{"formula": "GaN", "case": "lithium-fluorine pair (Li(Ga)–Fᵢ), charge -1", "xc": "r2SCAN", "remark": "such values missed their lab check, which had only other elements", "initial-state contribution to the Ga 2p XPS binding-energy shift from the pristine crystal, averaged over 2 atoms 3.4 Å from the defect centre [eV]": -0.62}
{"formula": "GaAs", "case": "selenium-hydrogen pair (Se(As)–Hᵢ), charge 0", "xc": "r2SCAN", "remark": "such values missed their lab check, which had only other elements; one k-point can split like atoms by about 0.3 eV", "initial-state ΔBE(Ga 2p) vs. defect-free crystal (single atom at r = 0.8 Å from defect center) [eV]": -0.77, "initial-state contribution to the Ga 2p XPS binding-energy shift from the pristine crystal, averaged over 3 atoms 4.0 Å from the defect centre [eV]": -0.13, "initial-state contribution to the Ga 2p XPS binding-energy shift from the pristine crystal, averaged over 3 atoms 4.1 Å from the defect centre [eV]": 0.30}